First-principles data

an M-phase (P21/c) HfO2 (110) film with 8 layers of metal ions and vacuum on both sides (with 1 NH3 taken up on each face per 38 Å² cell) was studied in r²SCAN+rVV10 (remark: the same calculation in HSE06 missed its lab check; sensitive to the arrangement of H; the k-mesh can miss a band edge), where its ionisation energy (from the bulk band edge, mean of both faces) equals 4.86 eV.
A Mo atom (in C6H16MoN3; bonded to 3 N, and to O of the surface) of the adsorbed product of the step O-Mo(NtBu)2(NMe2)* → O-Mo(NtBu)(NMe2)(NH)* + Me2C=CH2 (earlier: Mo(NtBu)2(NMe2)2 binds at O-H and loses NMe2 as HNMe2) on α-cristobalite SiO2(101) with 4.9 single silanols per nm² (coverage 0.61 per nm²) was studied in HSE06 ΔSCF on r²SCAN+rVV10 geometries (remark: its lab check passed, but had no case like this; its calibration, in a metal, may not carry over; the product may have lower forms; less sure for a transition metal in a compound), where its core-level Mo 3d5/2 binding energy (from the vacuum level of the adsorbate-free surface, calibrated to one measured line) equals 237.15 eV.
A Ga atom (bonded to 4 O at 1.84 to 1.87 Å) in amorphous form of Ga2O3 (defect-free, quenched sample 1) was studied in LAK on r²SCAN geometries (remark: such values missed their lab check; a learned potential made the glass; the sign means little, as η is near 1), where its quadrupole coupling C_Q of ⁷¹Ga equals 13.1 MHz.
An O atom (neighbours Zn at 1.84 Å (which has 4 O), Ga at 1.88 Å (5 O), In at 2.14 Å (6 O); 2.32 Å from the defect) at an O vacancy (charge 0; the missing O was bonded to 1 In, 1 Ga and 2 Zn; nearest metals Ga at 1.6 Å, Zn at 1.9 Å, Zn at 2.5 Å, In at 2.5 Å and Ga at 3.5 Å) in InGaZnO4 (amorphous, quench rate = 3 K/ps) (1 eV broadening, energy scale calibrated to ZnO's measured peak) was studied in LAK with a full core hole on r²SCAN geometries (remark: not checked against measurements; a learned potential made the glass), where its peak cross-section of the O K-edge absorption (1st of 4 peaks) equals 0.93 Mb, its peak cross-section of the O K-edge absorption (2nd of 4 peaks) equals 0.64 Mb, its peak cross-section of the O K-edge absorption (3rd of 4 peaks) equals 0.61 Mb and its peak cross-section of the O K-edge absorption (4th of 4 peaks) equals 0.50 Mb.
Within r²SCAN+rVV10, the band of the bend of OH bonded to two Al (the 4th highest in wavenumber of 4 such; 4 modes per cell) at the reacting site before the step O-H* + O-MoF5* → (O)2MoF4* + HF (earlier: MoF6 binds at O-H and loses F as HF) on hydroxylated α-Al2O3(0001), with 15.3 bridging OH per nm² (1.4 nm² cell) (remark: not checked against measurements; less sure, as it couples to atoms that were held) is found to have an infrared intensity (per cell, field normal to the surface) of 61 km/mol.
gaseous La(OH)3 (name: trihydroxolanthanum) was studied in PBE0-D3(BJ)//ωB97X-D3(BJ) (remark: not checked against measurements), where its vertical ionization energy equals 9.66 eV, its adiabatic ionization energy equals 8.95 eV, its vertical electron affinity equals 0.26 eV, its adiabatic electron affinity equals 0.33 eV and its anion vertical detachment energy equals 0.50 eV.
the IrI3 adsorbate on the Al/Ir-terminated IrAl(110) facet was studied in r²SCAN+rVV10//rev-vdW-DF2 (remark: the same calculation in rev-vdW-DF2 missed its lab check on binding energies; some starts fell apart, so it may be short-lived), where its harmonic free energy of adsorption at 10 Pa (200 °C) equals -4.79 eV, its harmonic free energy of adsorption at 10 Pa (300 °C) equals -4.49 eV and its harmonic free energy of adsorption at 10 Pa (400 °C) equals -4.18 eV.
Within ωB97M-V//ωB97X-D3(BJ), the gas-phase dissociative ionization e⁻ + AlF3(thf) → AlF2(thf) + F⁺ + 2 e⁻ (thf: tetrahydrofuran) (remark: not checked against measurements) is found to have a thermochemical threshold energy at 0 K of 24.67 eV.
Within LDA on r²SCAN+rVV10 geometries, ferroelectric orthorhombic (Pca2_1) Hf0.5Zr0.5O2(001) sandwiched between short-circuited Ir(001) electrodes (8 cation planes thick, ordered alloy, fcc Ir strained to fit the film, abrupt single-domain model, polarization counted from cubic fluorite) (remark: not checked against measurements; the electrode is strained by up to 7.4%; an electrode reconstructed) is found to have an out-of-plane electric field in the film (negative if it opposes the polarization) of 2.4 MV/cm.
substitutional rhenium on an titanium site in a-Ti42C17N41 (mean over sites) was studied in r2SCAN (remark: a learned potential made the glass), where its Bader charge of Re equals 1.47 e, its Bader volume of Re equals 13.0 Å³, its magnetic moment of Re equals 0.0 μB and its distance from Re to its nearest atom equals 1.98 Å.
An O atom (bonded to Ru, and to 3 Mo of the surface; one of 3 alike) of intact adsorbed RuO4 on Mo(110), with half a layer of O in threefold hollows (2×1) (coverage 0.89 per nm²) was studied in r²SCAN ΔSCF on r²SCAN+rVV10 geometries (remark: its lab check passed, but had no case like this; partly dissociated, with a bond stretched by over 18%; at best metastable, as a reacted form is lower; a bond of the surface opens), where its core-level O 1s binding energy (from the Fermi level, calibrated to one measured line) equals 530.58 eV.
Within harmonic transition-state theory on rev-vdW-DF2, the decomposition of surface-bound OCHNCHO to surface-bound CHNCHO and oxygen adatom on Cu(111) (remark: this method missed its lab check on barriers) is found to have a log10 of the forward rate constant in s⁻¹ (200 °C) of -10.5, a log10 of the forward rate constant in s⁻¹ (300 °C) of -6.4, a log10 of the forward rate constant in s⁻¹ (400 °C) of -3.5 and a log10 of the backward rate constant in s⁻¹ (300 °C, per site at unit coverages) of 9.5.
Within HSE06 on r²SCAN geometries, an O atom (bonded to 3 Ga; 3.32 Å from the defect) at an O vacancy (charge 0; the missing O was bonded to 3 Ga; nearest metals Ga at 1.6 Å, Ga at 1.6 Å, Ga at 2.4 Å, Ga at 3.2 Å and Zn at 3.4 Å) in non-crystalline In–Ga–Zn oxide with [In]:[Ga]:[Zn] = 1:2:1 (remark: such values missed their lab check; a learned potential made the glass) is found to have a quadrupole coupling C_Q of ¹⁷O of 6.28 MHz.
Within HSE06 on r²SCAN+rVV10 geometries, rutile TiO2 with 1 Al for Ti and 1 Sb for Ti in 8 formula units (lowest arrangement found, stress-free, space group Imm2) (remark: not checked against measurements) is found to have a calculated band gap of 3.5 eV.
Within PBEsol, wurtzite Al0.75Sc0.25N doped with 16.7% Y on the cation sites ((0001) film at -2% biaxial strain, one quasi-random Al28Sc12Y8N48 cell) (remark: not checked against measurements) is found to have a static permittivity perpendicular to c (at fixed strain) of 10.74 and a static permittivity along c (at fixed strain) of 13.98.
the gas-phase reaction Zr(MeCp)2Me(OMe) + H2O → Zr(MeCp)2Me(OH) + MeOH was studied in r²SCAN-D4//PBE0-D3(BJ) (remark: not checked against measurements; the saddle lies below the separated products; the barrier from the reactants' complex may be much higher), where its activation enthalpy at 298 K (one step, from separated reactants) equals 3.9 kJ/mol.
polar o-ZrO2 with 6.25% of the cations replaced by Gd and 1.56% of the O sites left vacant as compensation ((111) film at 0% biaxial strain, one quasi-random Zr30Gd2O63 cell, uniform polarization reversal through the tetragonal structure) was studied in r²SCAN+rVV10 (remark: 4f levels left out), where its volume per cation site (at the transition state) equals 34.37 Å³ and its calculated band gap (at the transition state) equals 4.2 eV.
the aqueous oxidation of the Si-H bond of Si(SiH3)(CH3)(OH)-H (a cluster model of silicon with carbon) by H2O2 (3 further explicit waters, etchant at 1 mol/L, multistep oxidation) was studied in ωB97M-V/SMD//B3LYP-D4 (remark: this method missed its lab check; in ωB97M-V/SMD it lies below a neighboring minimum, so is no barrier from that side), where its Gibbs energy of the first transition state relative to the separated reactants (Si-O forms and 2 H transfers, 25 °C) equals 90.8 kJ/mol.
Within PBEsol ΔSCF on r²SCAN geometries, N on O's site next to interstitial H in rutile SnO2 in P42/mnm (charge 0, atom: Sn with 5 O at 2.06 to 2.08 Å and 1 N at 2.12 Å, 2.1 Å from the defect) (remark: such values missed their lab check, which had only other elements) is found to have a core-level Sn 3d binding-energy shift (relative to the perfect crystal) of -0.13 eV.
Within r²SCAN with half a core hole, an O atom (neighbours Zn at 2.00 Å (which has 4 O), In at 2.17 Å (5 O), In at 2.27 Å (5 O), In at 2.28 Å (5 O); 2.82 Å from the defect) at an O vacancy (charge +2; the missing O was bonded to 1 In, 1 Ga and 2 Zn; nearest metals Zn at 1.8 Å, In at 2.3 Å, Zn at 2.5 Å, Zn at 3.0 Å and Ga at 3.1 Å) in non-crystalline In–Ga–Zn oxide with [In]:[Ga]:[Zn] = 1:1:2 (remark: such values missed their lab check; a learned potential made the glass; includes a lasting rearrangement of the glass) is found to have a shift of the onset of the O K-edge absorption (relative to the same atom without the defect) of 0.01 eV and a shift of the centroid of the O K-edge absorption (relative to the same atom without the defect) of -0.11 eV.
Within LAK on r²SCAN geometries, an H on metal at interstitial H (charge -1) in amorphous ternary oxide containing gallium and zinc in a mole ratio of 1 to 5 (remark: such values missed their lab check, which had only other elements; a learned potential made the glass; some sites include a lasting rearrangement of the glass; most sites probably have a lower form) is found to have a size of the quadrupole coupling C_Q of ²H (mean over 8 sites) of 0.064 MHz, a size of the quadrupole coupling C_Q of ²H (lowest of 8 sites) of 0.039 MHz, a size of the quadrupole coupling C_Q of ²H (highest of 8 sites) of 0.077 MHz, a scatter (1σ) of the size of the quadrupole coupling C_Q of ²H (over 8 sites) of 0.013 MHz, a size of the quadrupole coupling C_Q of ²H (mean over the 3 sites where it's bonded to 2 Zn) of 0.065 MHz and a size of the quadrupole coupling C_Q of ²H (mean over the 3 sites where it's bonded to 3 Zn) of 0.058 MHz.
Within transition-state theory on optB88-vdW//r²SCAN+rVV10, the reaction O-H* + HfCl4 → O-HfCl3* + HCl at a full inhibitor layer of (dimethylamino)trimethylsilane (bound by SiMe3(NMe2) + H* → SiC3H9* + C2H7N; 2.0 per nm²), less one molecule per cell, on β-Si3N4(0001) surface terminated with 6.0 OH nm⁻² and 6.0 NH nm⁻² (1.50 nm² cell, gas at 10 Pa) (remark: not checked against measurements; from a constrained structure, not a true saddle; the slab has a lower form; with estimated vibrations) is found to have a log10 of the net rate per site in s⁻¹, ignoring competing reactions (150 °C) of -4.5, a log10 of the net rate per site in s⁻¹, ignoring competing reactions (250 °C) of -1.2 and a log10 of the net rate per site in s⁻¹, ignoring competing reactions (350 °C) of 1.1.
Within scalar-relativistic PBE0, an isolated pair of neutral Ru and Tl atoms (lowest electronic state found, head-on collision, by centre-of-mass energy) (remark: not checked against measurements; lacks spin-orbit coupling, which matters here) is found to have a distance of closest approach (at 1 eV) of 2.081 Å, a distance of closest approach (at 3 eV) of 1.970 Å, a distance of closest approach (at 10 eV) of 1.774 Å, a distance of closest approach (at 30 eV) of 1.534 Å and a distance of closest approach (at 100 eV) of 1.248 Å.
Within B2GP-PLYP-D3(BJ)//ωB97X-D3(BJ), dissociative electron capture by Fe(OH) to form Fe + OH⁻ in the gas phase (remark: not checked against measurements; a ground state's spin is unsure) is found to have a thermochemical threshold energy at 0 K of 1.59 eV.